Simulation summary

## Ag1 Cu1 In2 Te4 (I-42m), (001) in-plane biaxial strain of -1%
PET-OMat-S (machine-learned potential) results
energy relative to the unstrained cell: 0.905 meV/atom
mean in-plane stress, positive in tension: -0.442 GPa

## MgCdO2 (R3m), at 8 GPa
r²SCAN results
remark: doubtful
mean electronic relative permittivity: 3.950
long-wavelength refractive index (mean over directions): 1.988